Calculated properties

rhombohedral perovskite GaLaO3; r²SCAN; energy liberated by reaction with solid H2O 0.21 eV per molecule